Calculated properties

Task: estimate the MS-B86bl result for InGa2B3As6 (P3m1).
Answer: mean atomic volume 19.0 A^3/atom

Task: estimate the PBEsol result for ordered Cs₀.₅Rb₀.₅MgBi (P4mm, no. 99).
Answer: theoretical VBM–CBM gap 0.42 eV

Q: What does AM05 give for ordered Pt₂CuIn₀.₅Ga₀.₅ (I4/mmm, no. 139)?
A: The electronic density of states near the Fermi level (within about 0.2 eV) is 0.231 states/eV per atom.

Task: estimate the PBEsol result for Mo4RhPt2Ni (Amm2).
Answer: theoretical VBM–CBM gap 0.00 eV

Task: estimate the DD-r²SCANH result for RbAlP (C2/m) (-0.8% uniaxial strain along [010]).
Answer: theoretical VBM–CBM gap 1.48 eV

Task: estimate the vdW-DF-cx result for iron carbodiimide (P6₃/mmc, no. 194) (remark: not the ground state).
Answer: electronic density of states near the Fermi level (within about 0.2 eV) 0.557 states/eV per atom, spin polarisation near the Fermi level -70.60 % and maximum site-projected spin moment 3.470 μ_B

Task: estimate the r²SCAN+D3(BJ) result for NbSnSe₄ (C2/m, no. 12) (on the lattice of NbSnS4).
Answer: electronic density of states near the Fermi level (within about 0.2 eV) 0.342 states/eV per atom

Q: What does HSE06+D3 give for CdN3 (P21/c) (at 4 GPa)?
A: The theoretical min. direct gap is 1.400 eV.

Task: estimate the r²SCAN result for CaBeSbH (P3m1, no. 156).
Answer: formation energy -0.67 eV/atom

Task: estimate the PBEsol result for MgIrSn₂ (Cmcm, no. 63).
Answer: mean atomic volume 20.2 A^3/atom

Q: What does r²SCAN give for Au7Ag2 (P-31m)?
A: The lattice parameter along the a axis is 5.029 Å, the unit-cell parameter c is 7.160 Å, the crystallographic density Dx is 16.88 g/cm3 and the avg. NN distance rNN is 2.900 Å.

Q: What does r²SCAN give for Cs₃PSeS₂ (Cc, no. 9)?
A: The ΔE relative to the Cm ordered structure (67% unlike pairs) is -0.744 meV atom⁻¹.